We ran transition-state theory on r2SCAN+rVV10 on the reaction O-H* + HfCp(NMe2)3 → O-Hf(C5H5)(NMe2)2* + HNMe2 (HfCp(NMe2)3 = (cyclopentadienyl)tris(dimethylamido)hafnium) on hydroxylated rutile SnO2(110) surface, terminal OH density 4.7 nm⁻² and bridging OH density 4.7 nm⁻² (1.29 nm² supercell, gas pressure 10 Pa) (remark: this method missed its lab check on sticking probabilities; an electron probably moves on adsorption; an upper limit; no saddle was found; sensitive to the slab's thickness) and found that its log10 of the site-normalised net rate (s⁻¹) at 150 °C, parallel reactions not considered is 4.1, its log10 of the site-normalised net rate (s⁻¹) at 250 °C, parallel reactions not considered is 4.1, its log10 of the site-normalised net rate (s⁻¹) at 350 °C, parallel reactions not considered is 4.0 and its log10 of the site-normalised net rate (s⁻¹) at 450 °C, parallel reactions not considered is 4.0.

When the reaction Ru(EtCp)* + H2 → RuH* + EtCpH on amorphous TiO2 with adsorbed O-Ru(EtCp)* (OH density 4.1 per nm²) from the reaction of Ru(EtCp)(NC4H4) with O-H* that releases pyrrole (C4H4NH) (surface cell area 1.46 nm²) is calculated with r2SCAN+rVV10 (remark: not checked against measurements; from a constrained structure, not a true saddle; one patch of a glass that a learned potential made), the activation barrier relative to the adsorbed state is 1.67 eV and the ETS relative to the separated reactants is 1.39 eV.

We ran transition-state theory on rev-vdW-DF2//r2SCAN+rVV10 on the reaction O-H* + MoCl5 → O-MoCl4* + HCl (with that O pulled off the surface) on surface-hydroxylated (-111)-oriented monoclinic HfO2 carrying 2.3 terminally bound and 2.3 bridged OH per nm² (1.31 nm² supercell, gas pressure 10 Pa) (remark: this method missed its lab check on sticking probabilities; a lower path may exist; includes a rearrangement of the surface; other bonds change too; with estimated vibrations) and found that its log10 of the site-normalised net rate (s⁻¹) at 150 °C, parallel reactions not considered is -1.9, its log10 of the site-normalised net rate (s⁻¹) at 250 °C, parallel reactions not considered is 0.9, its log10 of the site-normalised net rate (s⁻¹) at 350 °C, parallel reactions not considered is 2.8 and its log10 of the site-normalised net rate (s⁻¹) at 450 °C, parallel reactions not considered is 3.9.

When MoCl5 adsorbed on a full inhibitor layer of 3-hexyne (bound by hexyne → C6H10*; 0.6 per nm²) on amorphous-like RuO2 layer on Ru(0001) with 3.8 surface OH per nm² (modelling Ru's native oxide) (1.57 nm² supercell, gas pressure 10 Pa) is calculated with transition-state theory on optB88-vdW//r2SCAN+rVV10 (remark: not checked against measurements; its electronic state is in doubt; one patch of a glass that a learned potential made; with estimated vibrations), the log10 of the equilibrium fractional coverage of the molecular (non-dissociated) precursor state at 400 °C, ignoring its reactions is -0.8.

When the reaction [C4H9S]* + ZrCl4 → Cl* + [C4H9S]ZrCl3 at a full inhibitor layer of butanethiol (bound by BuSH → C4H9S* + ½ H2; 5.6 per nm²) on bare TiN(100) (1.78 nm² cell, gas at 10 Pa) is calculated with transition-state theory on r2SCAN+rVV10 (remark: not checked against measurements; from a constrained structure, not a true saddle; the reference layer relaxed to a lower form; the top may be a constrained point on the way into the layer; with estimated vibrations), the log10 of the forward prefactor in s⁻¹ at 250 °C, with the adsorbed state as the initial state is 11.2, the log10(k/s⁻¹) from the adsorbed state at 250 °C is -14.1 and the log10 of the reactive sticking probability at 250 °C is -28.3.

When bis(N,N'-diisopropylacetamidinato)cobalt adsorbed on methylated a-SiO2 (SiOCH model) with 2.8 Si-CH3 and 1.4 OH per nm² (surface cell area 1.45 nm²) is calculated with transition-state theory on rev-vdW-DF2//r2SCAN+rVV10 (remark: not checked against measurements; one patch of a glass that a learned potential made; the slab may have a lower form), the activation energy for molecular desorption from the Arrhenius equation at 250 °C is 0.94 eV, the base-10 logarithm of the rate constant for desorption of the intact molecule in s⁻¹ at 150 °C is 8.9, the base-10 logarithm of the rate constant for desorption of the intact molecule in s⁻¹ at 250 °C is 11.1 and the base-10 logarithm of the rate constant for desorption of the intact molecule in s⁻¹ at 350 °C is 12.6.

We ran r2SCAN+rVV10 on the reaction Mo(C6H6)2 → C12H11Mo* + H* (by C-H scission) at a full inhibitor layer of acetylacetone (enol) (bound by Hacac → C5H7O2* + ½ H2; 2.7 per nm²) on clean W(110) (surface cell area 1.48 nm²) (remark: not checked against measurements; an unconfirmed saddle; the top may be a constrained point on the way into the layer) and found that its activation barrier relative to the adsorbed state is 3.19 eV.

When the reaction Si-H* + MoCl5 → Si-MoCl4* + HCl on β-Si3N4(0001) (surface groups per nm²: 6.0 Si-H, 6.0 NH) (surface cell area 1.50 nm²) is calculated with HSE06-D3(BJ)//r2SCAN+rVV10 (remark: not checked against measurements), the net reaction energy with reactants and products at infinite separation is -0.14 eV.

When the reaction MoO2Cl2 → MoO2Cl* + Cl* at a full inhibitor layer of (dimethylamino)trimethylsilane (bound by SiMe3(NMe2) → SiC3H9* + C2H6N*; 1.1 per nm²), less one molecule per cell, on O-precovered Mo(110) (θ = 0.5 ML, threefold hollows, 2×1 structure) (surface cell area 1.82 nm²) is calculated with optB88-vdW//r2SCAN+rVV10 (remark: not checked against measurements), the E(adsorbed products) − E(separated reactants) is -2.23 eV.

When the reaction [C6H5N]H* + MoO2Cl2 → [C6H5N]MoOCl2(OH)* at a full inhibitor layer of aniline (bound by aniline + OH* → C6H6N* + H2O; 3.6 per nm²) on native cobalt oxide, modelled as wurtzite CoO(0001) with 5.7 bridging OH/nm² (1.40 nm² supercell, gas pressure 10 Pa) is calculated with transition-state theory on HSE06-D3(BJ)//r2SCAN+rVV10 (remark: not checked against measurements; an unconfirmed saddle; its electronic state is in doubt; other bonds change too; the product can fall back, so it assumes a further step that takes 1 s; with estimated vibrations), the log10 of the site-normalised net rate (s⁻¹) at 250 °C, parallel reactions not considered is -10.1, the log10 of the site-normalised net rate (s⁻¹) at 400 °C, parallel reactions not considered is -4.9 and the log10 of the site-normalised net rate (s⁻¹) at 550 °C, parallel reactions not considered is -4.0.

When the reaction Mo(cht)(CO)3 → Mo(cht)(CO)2* + CO (Mo(cht)(CO)3 = tricarbonyl(cycloheptatriene)molybdenum) on amorphous WO3 slab with a surface OH density of 4.1 per nm², modeling the native oxide on tungsten (surface cell area 1.46 nm²) is calculated with HSE06-D3(BJ)//r2SCAN+rVV10 (remark: not checked against measurements; one patch of a glass that a learned potential made), the net reaction energy with reactants and products at infinite separation is 0.52 eV and the ΔEr for non-interacting reactants going to non-interacting products, with the surface annealed is 0.28 eV.

We ran optB88-vdW//r2SCAN+rVV10 on the reaction O-H* + MoO2Cl2 → O-MoO2Cl* + HCl at a full inhibitor layer of bis(dimethylamino)dimethylsilane (bound by SiMe2(NMe2)2 + H* → SiC4H12N* + C2H7N; 2.0 per nm²) on a-MoO3 with 4.1 OH/nm² (Mo native oxide model) (surface cell area 1.46 nm²) (remark: not checked against measurements; from a constrained structure, not a true saddle; one patch of a glass that a learned potential made) and found that its ETS relative to the separated reactants is -0.07 eV, its activation barrier relative to the adsorbed state is 0.68 eV and its ΔETS, inhibited minus uninhibited surface, each at its best site is -0.07 eV.

When bis(2,4-dimethylpentadienyl)ruthenium adsorbed on a full inhibitor layer of butanethiol (bound by BuSH → C4H9S* + ½ H2; 6.1 per nm²) on clean Cu(111) (surface cell area 1.48 nm²) is calculated with optB88-vdW//r2SCAN+rVV10 (remark: not checked against measurements), the E_ads of the molecule (negative = bound) is -0.61 eV.

When the reaction Ge-H* + Ru(tmm)(CO)3 → Ge-Ru(CO)3(tmm·H)* (Ru(tmm)(CO)3 = tricarbonyl(trimethylenemethane)ruthenium) at a full inhibitor layer of (dimethylamino)trimethylsilane (bound by SiMe3(NMe2) + H* → SiC3H9* + C2H7N; 3.3 per nm²) on Si-OH/Ge-H-terminated Si0.5Ge0.5(100), every dimer having OH on its Si and H on its Ge, on alternate sides of the row (1.22 nm² supercell, gas pressure 10 Pa) is calculated with transition-state theory on optB88-vdW//r2SCAN+rVV10 (remark: not checked against measurements; a structure isn't fully relaxed; from a constrained structure, not a true saddle; one random arrangement of the alloy; the final products' energy is unknown; with estimated vibrations), the log10 of the site-normalised net rate (s⁻¹) at 150 °C, parallel reactions not considered is -50.5, the log10 of the site-normalised net rate (s⁻¹) at 250 °C, parallel reactions not considered is -41.0 and the log10 of the site-normalised net rate (s⁻¹) at 350 °C, parallel reactions not considered is -34.5.

We ran transition-state theory on optB88-vdW//r2SCAN+rVV10 on the reaction Hf(NMe2)4 → C8H23HfN4* + H* (by C-H scission, on the surface's metal atoms; Hf(NMe2)4 = tetrakis(dimethylamido)hafnium) at a full inhibitor layer of aniline (bound by aniline → C6H6N* + ½ H2; 4.0 per nm²), less one molecule per cell, on (2×2)-O/Ru(0001) with 1/4 ML of O at hcp sites (1.76 nm² supercell, gas pressure 10 Pa) (remark: not checked against measurements; assumes that the H is carried off; with estimated vibrations) and found that its log10 of the site-normalised net rate (s⁻¹) at 150 °C, parallel reactions not considered is -2.4, its log10 of the site-normalised net rate (s⁻¹) at 250 °C, parallel reactions not considered is -3.0 and its log10 of the site-normalised net rate (s⁻¹) at 350 °C, parallel reactions not considered is -3.4.

We ran r2SCAN+rVV10 on the reaction F* + MoCl5 → Cl* + MoFCl4 on Al2O3 (amorphous, 7.2 surface F per nm²) (surface cell area 1.11 nm²) (remark: this method missed its lab check on barriers; one patch of a glass that a learned potential made; other bonds change too; the slab has a lower form) and found that its ETS relative to the separated reactants is -1.28 eV.